Relaxed structures from a DFT study of an O vacancy near the interface of orthorhombic Hf0.5Zr0.5O2(100) on amorphous Al2O3

They can include metastable forms and reference structures, such as a clean host or a free molecule. Learned potentials proposed many of the starting structures, and made any amorphous part.

A periodic cell (Al54Hf25O180Zr25), relaxed in r2SCAN:
284
Lattice="11.3069 0 0 0.0483 11.343 0 0 0 24.4208" pbc="T T T"
O 7.109 3.954 0.028
O 6.194 1.59 0.079
O 3.613 8.18 0.112
O 7.515 8.696 0.12
O 4.483 10.773 0.095
O 1.38 3.405 0.156
O 4.691 4.476 0.219
O 8.616 6.118 0.154
O 10.077 10.08 0.379
O 8.997 2.173 0.507
O 11.125 6.449 0.514
O 1.812 10.981 0.525
Zr 6.423 11.091 0.939
Zr 1.906 1.647 1.133
Zr 8.863 4.246 1.143
Zr 4.136 6.383 1.053
Zr 11.097 8.32 1.23
Hf 1.07 5.063 1.415
Hf 9.874 0.611 1.547
Hf 5.538 3.034 1.454
Hf 7.546 7.208 1.505
Hf 3.25 9.728 1.462
O 3.784 1.812 1.796
O 8.168 10.94 1.967
O 10.649 4.032 2.072
O 1.548 8.585 2.064
O 5.93 6.152 2.223
O 9.44 7.913 2.416
O 0.412 1.127 2.495
O 2.793 5.628 2.524
O 5.091 10.201 2.469
O 7.308 3.4 2.554
O 6.064 1.206 2.695
O 3.866 7.989 2.732
O 1.63 3.383 2.776
O 8.37 5.662 2.793
O 10.579 10.257 2.856
O 0.372 6.393 3.102
O 7.094 8.525 3.117
O 2.643 10.924 3.129
O 9.392 1.746 3.224
O 4.873 3.923 3.216
Zr 4.351 0.629 3.723
Zr 8.807 9.648 3.711
Zr 11.146 2.877 3.784
Zr 2.11 7.422 3.792
Zr 6.591 5.116 3.863
Hf 7.555 1.829 4.075
Hf 3.068 4.071 4.109
Hf 9.882 6.357 4.077
Hf 5.325 8.643 4.093
Hf 0.801 10.887 4.102
O 3.167 2.005 4.625
O 0.936 8.85 4.65
O 7.705 11.098 4.625
O 9.996 4.322 4.663
O 5.434 6.599 4.693
O 0.142 1.265 5.139
O 2.408 5.809 5.129
O 9.21 8.082 5.095
O 4.682 10.377 5.124
O 6.936 3.517 5.189
O 5.795 1.292 5.367
O 1.306 3.538 5.406
O 8.09 5.82 5.384
O 3.55 8.114 5.381
O 10.35 10.359 5.431
O 8.829 1.994 5.841
O 4.338 4.269 5.843
O 11.121 6.549 5.819
O 6.615 8.83 5.829
O 2.078 11.067 5.845
Zr 1.948 1.775 6.414
Zr 8.747 4.064 6.419
Zr 4.221 6.345 6.405
Zr 10.994 8.625 6.418
Zr 6.508 10.893 6.396
Hf 9.968 0.585 6.746
Hf 5.49 2.855 6.75
Hf 0.962 5.129 6.725
Hf 7.768 7.399 6.715
Hf 3.253 9.686 6.741
O 6.078 6.239 7.248
O 3.788 1.679 7.303
O 10.585 3.961 7.305
O 1.534 8.562 7.293
O 8.302 10.786 7.327
O 2.731 5.638 7.721
O 0.453 1.094 7.752
O 7.258 3.391 7.777
O 9.513 7.929 7.774
O 5.051 10.173 7.804
O 6.149 1.132 8.041
O 8.454 5.648 7.989
O 3.89 7.935 7.995
O 10.651 10.183 8.039
O 1.616 3.37 8.057
O 9.398 1.751 8.497
O 4.896 3.954 8.491
O 0.376 6.268 8.457
O 7.152 8.444 8.521
O 2.693 10.777 8.515
Zr 6.622 5.15 9.018
Zr 2.108 7.369 9.018
Zr 4.401 0.555 9.066
Zr 11.11 2.848 9.066
Zr 8.788 9.677 9.148
Hf 0.814 10.805 9.294
Hf 7.601 1.861 9.427
Hf 3.101 3.997 9.369
Hf 9.885 6.375 9.354
Hf 5.348 8.54 9.373
O 5.331 6.502 9.808
O 3.192 1.957 9.934
O 0.932 8.805 9.916
O 10.057 4.358 9.997
O 7.696 11.185 9.984
O 0.194 1.17 10.332
O 2.446 5.717 10.259
O 7.005 3.586 10.374
O 9.32 8.084 10.439
O 8.047 5.903 10.546
O 4.849 10.247 10.523
O 5.716 1.348 10.712
O 1.306 3.468 10.727
O 3.5 8.055 10.66
O 10.304 10.426 10.653
O 8.89 2.024 11.172
O 4.369 4.235 11.234
O 11.143 6.603 11.183
O 2.172 10.907 11.193
Zr 1.898 1.541 11.543
Zr 4.104 6.274 11.642
Zr 8.623 4.184 11.666
Zr 11.088 8.761 11.665
Zr 6.586 10.865 11.716
Hf 0.814 5.05 11.898
Hf 7.911 7.474 11.944
Hf 3.43 9.527 12.124
Hf 10.037 0.632 12.175
Hf 5.347 2.731 12.219
O 5.918 7.044 12.227
O 10.452 4.139 12.668
O 2.358 5.937 12.743
O 8.484 10.719 12.734
O 3.431 1.985 12.774
O 1.533 8.547 12.799
O 0.405 1.66 12.95
O 7.101 3.409 12.979
O 8.311 5.755 13.088
O 9.709 8.11 13.146
O 11.158 10.38 13.118
O 6.112 0.927 13.229
O 5.242 9.776 13.195
O 3.83 7.704 13.437
O 7.422 8.29 13.831
O 9.431 1.994 13.924
O 1.372 3.892 13.919
Al 5.649 7.883 13.858
O 2.904 10.457 13.903
Al 10.97 2.996 13.958
O 4.42 3.837 14.122
Al 2.119 7.177 14.058
Al 8.702 9.538 14.095
Al 2.905 2.931 14.188
Al 1.23 9.941 14.202
Al 7.921 2.753 14.376
O 0.326 6.393 14.481
Al 7.688 5.787 14.741
O 5.933 6.125 14.709
Al 10.203 7.386 14.757
Al 6.413 0.356 14.857
Al 4.23 9.971 15.029
Al 4.49 5.218 15.177
O 1.598 8.45 15.297
O 7.796 10.578 15.278
O 8.087 4.181 15.417
Al 0.974 4.979 15.411
O 2.768 5.843 15.36
O 10.053 9.086 15.418
O 6.996 1.844 15.513
O 5.288 8.546 15.491
O 2.375 2.138 15.566
O 10.807 3.894 15.595
O 0.798 11.006 15.643
O 8.934 6.632 15.736
O 5.03 0.001 15.823
Al 1.679 0.934 16.512
O 3.249 9.954 16.539
Al 11.037 9.998 16.599
Al 9.368 4.021 16.655
O 4.472 4.92 16.93
Al 6.133 8.17 16.997
Al 2.221 8.657 16.96
Al 8.228 10.326 16.973
Al 7.328 2.006 17.209
O 1.18 5.24 17.227
O 9.079 2.357 17.268
O 7.871 8.651 17.339
O 6.662 6.474 17.395
Al 2.939 5.675 17.465
O 9.831 10.935 17.454
Al 4.349 11.02 17.505
O 0.486 1.425 17.745
Al 8.566 6.904 17.674
O 7.314 0.314 17.771
O 3.1 7.395 17.774
O 0.729 9.191 17.821
O 2.8 0.656 17.864
O 6.442 3.23 17.937
Al 5.954 4.879 17.901
O 5.354 9.434 17.927
O 8.973 5.097 17.993
Al 10.129 1.244 18.179
O 10.342 7.162 18.254
Al 0.227 5.86 18.6
O 5.064 0.301 19.018
Al 1.648 1.101 19.179
O 3.114 5.354 19.29
Al 0.049 8.349 19.31
Al 6.897 0.108 19.483
O 1.22 7.009 19.494
Al 4.994 9.237 19.611
O 1.661 2.855 19.749
O 5.86 4.97 19.665
O 7.978 6.831 19.715
O 10.174 2.104 19.765
O 10.844 4.736 19.769
Al 3.061 7.251 19.761
O 3.215 9.218 19.834
O 4.988 7.497 19.867
Al 9.033 5.146 19.955
O 0.527 11.202 19.978
O 8.736 0.162 20.077
O 9.831 8.915 20.135
Al 3.041 3.893 20.238
O 4.438 2.848 20.307
O 8.116 3.703 20.312
Al 6.306 6.483 20.346
O 6.788 1.641 20.369
Al 0.063 3.198 20.408
Al 6.263 3.393 20.437
O 6.413 10.014 20.361
O 2.762 0.56 20.518
Al 4.444 1.095 20.452
Al 8.58 1.971 20.644
Al 2.053 10.255 20.75
Al 10.241 10.608 20.663
O 0.826 8.95 20.975
Al 8.905 7.711 21.143
O 9.313 6.001 21.562
O 3.038 7.177 21.804
O 2.504 4.299 21.933
O 5.005 0.308 21.972
O 7.742 8.718 22.047
O 0.196 2.753 22.116
O 6.419 6.269 22.08
Al 6.324 10.302 22.11
O 6.199 3.537 22.259
O 8.716 2.07 22.413
O 0.463 6.355 22.438
Al 0.273 8.115 22.409
O 2.782 10.105 22.419
O 10.3 10.575 22.415
Al 2.124 5.905 22.643
O 5.294 8.902 22.563
Al 3.59 8.558 22.805
Al 1.777 2.979 22.907
O 9.867 7.993 22.9
Al 3.642 0.145 23.111
Al 6.587 7.788 23.12
Al 10.054 6.002 23.291
O 2.725 1.604 23.385
Al 7.242 2.499 23.355
Al 10.171 2.464 23.427
Al 6.043 4.987 23.399
Al 8.849 9.589 23.409
O 7.436 10.879 23.387
O 10.032 4.224 23.771
O 0.818 8.936 23.833
Al 0.253 10.679 23.82
O 11.149 1.096 24.231
O 5.913 6.686 24.334
O 2.413 5.835 24.373

A periodic cell (Al54Hf25O180Zr25, charge +2), relaxed in r2SCAN:
284
Lattice="11.3069 0 0 0.0483 11.343 0 0 0 24.4208" pbc="T T T"
O 7.106 3.941 0.014
O 6.198 1.579 0.074
O 3.611 8.176 0.105
O 7.489 8.715 0.136
O 4.485 10.77 0.097
O 1.379 3.404 0.161
O 4.691 4.469 0.219
O 8.606 6.126 0.153
O 10.068 10.088 0.373
O 9.021 2.179 0.526
O 11.12 6.454 0.52
O 1.81 10.977 0.532
Zr 6.429 11.067 0.916
Zr 4.129 6.373 1.039
Zr 1.899 1.642 1.127
Zr 8.855 4.246 1.128
Zr 11.086 8.331 1.219
Hf 5.533 3.019 1.442
Hf 1.058 5.061 1.403
Hf 9.87 0.608 1.54
Hf 7.534 7.208 1.501
Hf 3.244 9.717 1.451
O 3.778 1.8 1.809
O 8.165 10.934 1.982
O 10.635 4.038 2.083
O 1.539 8.573 2.064
O 5.917 6.159 2.231
O 9.43 7.907 2.422
O 0.403 1.121 2.501
O 2.778 5.622 2.52
O 5.084 10.185 2.469
O 7.297 3.39 2.552
O 6.059 1.192 2.696
O 3.858 7.976 2.729
O 1.619 3.371 2.776
O 8.356 5.655 2.798
O 10.584 10.236 2.845
O 0.358 6.378 3.122
O 7.089 8.512 3.141
O 2.635 10.909 3.134
O 9.383 1.728 3.24
O 4.865 3.917 3.214
Zr 4.342 0.615 3.701
Zr 8.802 9.644 3.696
Zr 11.128 2.878 3.77
Zr 6.58 5.101 3.846
Zr 2.097 7.407 3.772
Hf 7.54 1.813 4.063
Hf 3.055 4.058 4.09
Hf 9.861 6.353 4.068
Hf 5.31 8.624 4.078
Hf 0.79 10.884 4.082
O 3.161 1.993 4.635
O 7.685 11.075 4.643
O 9.973 4.318 4.675
O 5.421 6.577 4.707
O 0.924 8.844 4.655
O 0.133 1.26 5.147
O 2.396 5.791 5.128
O 9.193 8.075 5.111
O 4.672 10.357 5.121
O 6.922 3.504 5.191
O 5.782 1.272 5.378
O 1.288 3.53 5.401
O 8.064 5.822 5.409
O 3.527 8.094 5.367
O 10.324 10.358 5.415
O 11.095 6.541 5.835
O 2.056 11.061 5.849
O 8.813 1.987 5.851
O 4.323 4.244 5.854
O 6.589 8.804 5.881
Zr 1.944 1.772 6.394
Zr 8.727 4.051 6.408
Zr 4.199 6.314 6.377
Zr 10.976 8.613 6.377
Zr 6.488 10.867 6.383
Hf 9.981 0.596 6.711
Hf 5.476 2.83 6.742
Hf 0.933 5.109 6.709
Hf 7.745 7.378 6.739
Hf 3.224 9.67 6.694
O 3.78 1.637 7.32
O 10.567 3.921 7.304
O 6.053 6.267 7.293
O 1.502 8.543 7.288
O 8.297 10.786 7.343
O 2.693 5.619 7.725
O 0.455 1.084 7.762
O 7.244 3.357 7.782
O 9.487 7.941 7.821
O 5.012 10.134 7.79
O 3.834 7.899 7.946
O 8.429 5.636 8.017
O 10.666 10.184 8.007
O 6.126 1.085 8.074
O 1.61 3.354 8.052
O 9.392 1.696 8.52
O 4.883 3.932 8.492
O 0.325 6.236 8.48
O 2.694 10.736 8.526
O 7.142 8.472 8.695
Zr 6.601 5.097 9.025
Zr 2.038 7.358 8.99
Zr 4.363 0.526 9.06
Zr 11.106 2.838 9.052
Zr 8.878 9.718 9.07
Hf 3.078 4.014 9.345
Hf 5.238 8.475 9.262
Hf 0.817 10.814 9.287
Hf 7.591 1.784 9.415
Hf 9.835 6.378 9.379
O 5.272 6.451 9.785
O 3.21 1.971 9.937
O 0.885 8.799 9.912
O 10.036 4.332 9.985
O 7.671 11.061 10.06
O 2.437 5.73 10.269
O 0.199 1.167 10.351
O 6.999 3.513 10.363
O 9.192 8.14 10.522
O 8.037 5.831 10.596
O 3.457 8.076 10.598
O 4.983 10.136 10.552
O 10.317 10.429 10.631
O 1.312 3.479 10.724
O 5.69 1.317 10.785
O 8.859 1.963 11.178
O 4.396 4.293 11.248
O 11.071 6.605 11.197
O 2.236 10.925 11.167
Zr 1.908 1.562 11.539
Zr 4.106 6.329 11.596
Zr 8.644 4.077 11.653
Zr 11.08 8.762 11.675
Zr 6.523 11.002 11.829
Hf 0.823 5.065 11.896
O 6.009 7.408 12.019
Hf 8.042 7.301 12.085
Hf 3.445 9.534 12.105
Hf 10.052 0.618 12.18
Hf 5.326 2.811 12.243
O 10.466 4.117 12.64
O 2.375 5.968 12.714
O 8.448 10.648 12.705
O 3.438 1.992 12.78
O 1.551 8.562 12.777
O 0.406 1.646 12.953
O 7.099 3.432 12.991
O 11.153 10.375 13.117
O 8.351 5.688 13.155
O 9.756 8.086 13.198
O 5.294 9.848 13.183
O 6.158 1 13.289
O 3.885 7.715 13.354
Al 5.683 7.957 13.809
O 9.414 2.008 13.896
O 1.379 3.909 13.88
O 7.465 8.274 13.862
O 2.933 10.446 13.891
Al 10.977 2.995 13.956
O 4.438 3.833 14.107
Al 2.139 7.179 14.05
Al 8.729 9.535 14.129
Al 2.905 2.944 14.189
Al 1.246 9.95 14.208
Al 7.915 2.775 14.399
O 0.355 6.393 14.476
O 5.93 6.146 14.561
Al 7.688 5.805 14.821
Al 10.261 7.401 14.82
Al 6.433 0.38 14.924
Al 4.505 5.243 15.14
Al 4.221 9.995 15.07
O 2.792 5.856 15.312
O 1.633 8.457 15.281
O 7.812 10.589 15.286
Al 0.994 4.975 15.406
O 10.084 9.108 15.433
O 8.085 4.191 15.456
O 5.287 8.562 15.457
O 7.009 1.871 15.552
O 2.336 2.189 15.57
O 10.816 3.892 15.583
O 0.818 11.026 15.634
O 5.02 0.029 15.834
O 8.97 6.644 15.754
Al 1.669 0.972 16.526
O 3.243 9.974 16.558
Al 11.055 10.038 16.616
Al 9.392 4.012 16.68
O 4.499 4.937 16.89
Al 6.135 8.18 16.981
Al 2.231 8.658 16.966
Al 8.235 10.33 16.994
Al 7.344 2.02 17.25
O 1.209 5.251 17.21
O 9.092 2.358 17.305
O 6.682 6.462 17.302
O 7.872 8.652 17.332
Al 2.969 5.677 17.472
O 9.832 10.942 17.462
Al 4.342 11.042 17.527
Al 8.584 6.915 17.692
O 7.3 0.315 17.767
O 0.473 1.419 17.761
O 3.132 7.399 17.752
O 0.742 9.201 17.815
O 2.808 0.699 17.862
Al 5.968 4.884 17.888
O 5.361 9.445 17.907
O 6.433 3.227 17.977
O 8.984 5.104 17.997
Al 10.121 1.229 18.245
O 10.363 7.17 18.246
Al 0.254 5.871 18.594
O 5.063 0.281 19.043
Al 1.65 1.119 19.189
O 3.137 5.36 19.281
Al 0.062 8.357 19.309
Al 6.911 0.116 19.487
O 1.248 7.025 19.476
O 5.868 4.995 19.646
Al 5.01 9.264 19.599
O 1.672 2.872 19.748
O 7.981 6.845 19.691
O 10.196 2.137 19.799
O 10.863 4.76 19.768
Al 3.083 7.266 19.759
O 5.006 7.518 19.849
O 3.227 9.232 19.824
O 8.778 0.193 20.02
Al 9.047 5.152 19.952
O 0.532 11.207 19.972
O 9.835 8.921 20.129
Al 3.057 3.9 20.236
O 4.45 2.852 20.288
O 8.12 3.717 20.308
Al 6.312 6.498 20.347
O 6.808 1.643 20.372
Al 0.085 3.23 20.426
Al 6.27 3.402 20.401
O 6.446 10.013 20.357
O 2.761 0.572 20.525
Al 4.444 1.103 20.462
Al 8.597 1.995 20.652
Al 2.06 10.261 20.747
Al 10.254 10.611 20.659
O 0.83 8.955 20.972
Al 8.906 7.721 21.134
O 9.31 6.013 21.555
O 3.046 7.18 21.793
O 2.518 4.304 21.93
O 5.012 0.309 21.973
O 0.209 2.772 22.13
O 6.419 6.275 22.077
O 7.745 8.715 22.055
Al 6.328 10.301 22.104
O 6.189 3.544 22.236
O 8.715 2.075 22.422
O 0.463 6.361 22.435
Al 0.275 8.121 22.407
O 2.784 10.108 22.419
O 10.294 10.578 22.41
Al 2.126 5.911 22.633
O 5.296 8.905 22.558
Al 3.592 8.561 22.797
Al 1.793 2.987 22.912
O 9.87 7.997 22.909
Al 3.647 0.147 23.11
Al 6.583 7.789 23.121
Al 7.214 2.496 23.323
Al 10.051 6.012 23.285
O 2.734 1.607 23.397
Al 10.178 2.472 23.43
Al 6.042 4.984 23.386
Al 8.85 9.593 23.401
O 7.441 10.882 23.38
O 10.032 4.235 23.774
O 0.816 8.942 23.834
Al 0.251 10.684 23.812
O 11.157 1.096 24.23
O 5.912 6.68 24.335
O 2.407 5.832 24.366

A periodic cell (Al54Hf25O180Zr25, charge +1, net moment 1 μB), relaxed in r2SCAN:
284
Lattice="11.3069 0 0 0.0483 11.343 0 0 0 24.4208" pbc="T T T"
O 7.106 3.945 0.006
O 6.191 1.589 0.068
O 1.368 3.405 0.149
O 3.615 8.182 0.112
O 7.502 8.706 0.127
O 4.48 10.782 0.095
O 4.69 4.477 0.217
O 8.607 6.124 0.153
O 10.072 10.084 0.378
O 9.019 2.183 0.526
O 11.119 6.452 0.516
O 1.804 10.981 0.536
Zr 6.426 11.083 0.917
Zr 4.131 6.38 1.043
Zr 1.9 1.646 1.123
Zr 8.855 4.248 1.128
Zr 11.092 8.324 1.225
Hf 5.533 3.03 1.442
Hf 1.061 5.064 1.402
Hf 9.873 0.611 1.541
Hf 7.539 7.214 1.502
Hf 3.247 9.729 1.455
O 3.777 1.815 1.802
O 8.164 10.941 1.974
O 10.636 4.046 2.077
O 1.543 8.586 2.066
O 5.917 6.17 2.228
O 9.429 7.918 2.418
O 0.406 1.133 2.497
O 7.298 3.404 2.546
O 2.78 5.634 2.52
O 5.087 10.199 2.468
O 6.059 1.208 2.69
O 3.86 7.99 2.736
O 1.62 3.386 2.775
O 8.357 5.665 2.799
O 10.583 10.252 2.851
O 0.358 6.401 3.109
O 7.089 8.523 3.138
O 2.639 10.925 3.132
O 9.386 1.743 3.231
O 4.866 3.931 3.211
Zr 4.345 0.633 3.708
Zr 8.802 9.657 3.7
Zr 11.13 2.89 3.773
Zr 2.099 7.424 3.779
Zr 6.579 5.119 3.851
Hf 7.545 1.832 4.062
Hf 3.058 4.072 4.095
Hf 9.865 6.368 4.07
Hf 5.314 8.642 4.086
Hf 0.795 10.899 4.087
O 3.166 2.011 4.631
O 7.691 11.095 4.633
O 9.979 4.336 4.668
O 5.423 6.596 4.707
O 0.934 8.861 4.658
O 0.138 1.276 5.138
O 2.398 5.809 5.127
O 9.197 8.091 5.103
O 4.677 10.377 5.122
O 6.927 3.523 5.184
O 5.788 1.294 5.369
O 1.295 3.546 5.404
O 8.064 5.843 5.408
O 3.532 8.114 5.379
O 10.337 10.37 5.418
O 8.819 2.008 5.835
O 4.331 4.27 5.848
O 11.106 6.562 5.825
O 2.067 11.083 5.847
O 6.594 8.827 5.878
Zr 1.947 1.791 6.41
Zr 8.73 4.071 6.412
Zr 4.197 6.336 6.387
Zr 10.98 8.633 6.389
Zr 6.5 10.894 6.388
Hf 9.982 0.613 6.714
Hf 5.482 2.853 6.744
Hf 0.939 5.128 6.717
Hf 7.75 7.402 6.74
Hf 3.23 9.698 6.709
O 3.791 1.668 7.32
O 10.568 3.954 7.303
O 6.048 6.311 7.299
O 1.503 8.591 7.307
O 8.306 10.789 7.325
O 0.457 1.102 7.744
O 2.699 5.641 7.725
O 7.244 3.392 7.771
O 9.484 7.967 7.799
O 5.026 10.159 7.794
O 6.15 1.113 8.047
O 8.433 5.664 8.007
O 3.826 7.925 7.964
O 10.665 10.206 8.02
O 1.601 3.377 8.061
O 9.389 1.727 8.481
O 4.888 3.968 8.489
O 0.338 6.284 8.457
O 2.711 10.767 8.531
O 7.142 8.497 8.721
Zr 6.614 5.136 9.027
Zr 2.032 7.382 9.018
Zr 4.413 0.552 9.074
Zr 11.078 2.86 9.064
Zr 8.88 9.745 9.093
Hf 3.083 4.024 9.349
Hf 5.231 8.494 9.277
Hf 0.839 10.812 9.288
Hf 7.598 1.82 9.438
Hf 9.849 6.415 9.376
O 5.29 6.484 9.818
O 3.221 1.985 9.925
O 0.875 8.825 9.938
O 10.065 4.404 9.979
O 7.701 11.116 10.031
O 0.229 1.177 10.31
O 7.032 3.573 10.347
O 2.455 5.743 10.268
O 9.253 8.137 10.486
O 8.038 5.917 10.579
O 3.455 8.085 10.627
O 4.985 10.149 10.566
O 5.717 1.357 10.725
O 1.316 3.492 10.722
O 10.29 10.466 10.66
O 8.997 2.094 11.083
O 11.123 6.632 11.175
O 2.224 10.922 11.176
O 4.397 4.287 11.263
Zr 1.921 1.567 11.512
Zr 4.113 6.324 11.623
Zr 8.646 4.161 11.652
Zr 11.025 8.781 11.697
Zr 6.589 10.908 11.848
Hf 0.826 5.083 11.888
Hf 10.083 0.724 12.138
O 5.982 7.404 12.106
Hf 8.001 7.389 12.082
Hf 3.445 9.537 12.142
Hf 5.331 2.762 12.224
O 7.978 9.569 12.48
O 10.488 4.166 12.648
O 2.389 5.94 12.731
O 3.442 1.938 12.757
O 1.502 8.58 12.799
O 0.425 1.678 12.942
O 7.11 3.375 12.936
O 8.304 5.689 13.109
O 11.021 10.38 13.151
O 6.109 0.934 13.26
O 9.783 7.967 13.27
O 5.254 9.801 13.297
O 3.832 7.717 13.384
O 9.433 2.066 13.881
O 1.407 3.865 13.925
Al 5.631 7.849 13.9
O 2.88 10.449 13.902
Al 10.986 3.031 13.958
O 4.434 3.724 14.141
Al 2.131 7.158 14.065
Al 2.903 2.854 14.185
O 7.476 7.845 14.249
Al 8.643 9.267 14.171
Al 1.191 9.932 14.194
Al 7.921 2.821 14.381
O 5.817 6.054 14.538
O 0.413 6.345 14.471
Al 7.654 5.968 14.786
Al 6.43 0.355 14.884
Al 10.329 7.319 14.88
Al 4.229 9.981 15.032
Al 4.475 5.133 15.16
O 7.822 10.528 15.185
O 2.794 5.813 15.349
O 1.591 8.432 15.297
O 7.994 4.259 15.414
Al 1.026 4.942 15.425
O 7.048 1.835 15.504
O 5.226 8.511 15.509
O 10.048 9.018 15.498
O 2.382 2.072 15.561
O 10.803 3.93 15.577
O 0.784 10.981 15.639
O 9.111 6.479 15.845
O 5.1 11.334 15.841
Al 1.699 0.879 16.522
O 3.233 9.975 16.533
Al 9.334 4.153 16.603
Al 11.038 9.99 16.626
O 4.503 4.9 16.922
Al 8.253 10.33 16.932
Al 6.138 8.17 16.985
Al 2.231 8.653 16.962
Al 7.366 2.024 17.201
O 9.101 2.433 17.212
O 1.217 5.223 17.238
O 6.699 6.46 17.27
O 7.881 8.655 17.311
O 9.836 10.976 17.426
Al 2.979 5.666 17.475
Al 4.357 11.014 17.516
O 7.34 0.316 17.741
O 0.516 1.417 17.738
Al 8.597 6.903 17.711
O 3.115 7.391 17.766
O 0.739 9.182 17.834
O 2.815 0.643 17.883
Al 6.007 4.868 17.863
O 5.358 9.427 17.919
O 6.444 3.203 17.956
O 8.921 5.091 18.047
Al 10.146 1.312 18.104
O 10.37 7.133 18.292
Al 0.27 5.841 18.624
O 5.085 0.291 19.012
Al 1.664 1.094 19.191
O 3.139 5.348 19.294
Al 0.073 8.335 19.332
Al 6.915 0.097 19.468
O 1.251 6.999 19.51
O 5.903 4.986 19.624
Al 5.001 9.237 19.606
O 10.163 2.081 19.735
O 7.966 6.871 19.693
O 1.662 2.845 19.753
O 10.853 4.716 19.769
Al 3.081 7.247 19.768
O 3.226 9.216 19.836
O 4.996 7.494 19.852
Al 9.04 5.128 19.952
O 0.55 11.2 19.996
O 8.716 0.14 20.115
O 9.848 8.92 20.13
Al 3.043 3.884 20.237
O 4.448 2.852 20.283
O 8.127 3.689 20.329
Al 6.313 6.489 20.342
Al 4.474 1.099 20.445
O 6.783 1.634 20.357
Al 0.055 3.171 20.398
Al 6.271 3.395 20.395
O 6.422 10.004 20.351
O 2.789 0.56 20.528
Al 8.577 1.95 20.646
Al 10.248 10.617 20.658
Al 2.065 10.255 20.755
O 0.844 8.94 20.983
Al 8.903 7.724 21.122
O 9.308 6.014 21.541
O 3.054 7.168 21.807
O 2.499 4.292 21.93
O 5.025 0.311 21.972
O 0.183 2.739 22.11
O 6.424 6.274 22.074
O 7.748 8.725 22.05
Al 6.34 10.298 22.097
O 6.178 3.548 22.231
O 8.703 2.061 22.42
O 0.461 6.356 22.438
Al 0.273 8.117 22.414
O 2.788 10.104 22.426
O 10.309 10.568 22.413
Al 2.123 5.902 22.635
O 5.3 8.905 22.561
Al 3.597 8.557 22.802
Al 1.767 2.972 22.899
O 9.867 7.99 22.907
Al 3.653 0.151 23.097
Al 6.589 7.79 23.119
Al 7.205 2.502 23.314
Al 10.047 6.009 23.277
O 2.722 1.602 23.388
Al 10.161 2.464 23.427
Al 6.038 4.989 23.384
Al 8.855 9.592 23.403
O 7.441 10.88 23.388
O 10.024 4.231 23.761
O 0.818 8.936 23.84
Al 0.253 10.68 23.817
O 11.15 1.095 24.229
O 5.91 6.683 24.329
O 2.408 5.834 24.368
